## pristine Mo(110) compared to a-SiO2 with a surface OH density of 4.1 per nm², initial uptake of bis(ethylbenzene)molybdenum after the inhibitor acetic acid (100 Pa; a full layer wherever it stays), p_precursor = 10 Pa
transition-state theory on optB88-vdW//r2SCAN+rVV10 (no better than guessing on published processes) results
remark: r2SCAN+rVV10 missed its lab check on sticking probabilities; first steps on ideal surfaces, not a film's selectivity; one patch of a glass that a learned potential made; the limits are for a further step that takes 1 s or no time; the slab has a lower form; this approach missed its lab check on selectivity; uptake on SiO2 is rough
lower limit of the common logarithm of the Mo(110)-to-SiO2 uptake-rate ratio at 150 °C: -0.3
upper limit of log10 of the uptake rate on Mo(110) over that on SiO2 at 150 °C: 19.1

## CH3 overlayer on C54 TiSi2(131) (mixed Si/Ti termination, a < b < c), periodic surface cell of 1.11 square nanometres
r2SCAN+rVV10//rev-vdW-DF2 results
remark: not checked against measurements; the surface itself rearranges; at best metastable in rev-vdW-DF2
mean energy of adsorption per adsorbed species at 11.8 nm⁻² (more negative = stronger binding, zero = unbound): -1.52 eV